{"formula": "TiMoSe₂S₂", "sg": "P-6m2", "xc": "PBE+D3(BJ)", "a [Å]": 3.274, "c [Å]": 12.30, "mass density [g/cm3]": 5.322, "average nearest-neighbor distance ⟨dNN⟩ [Å]": 2.475}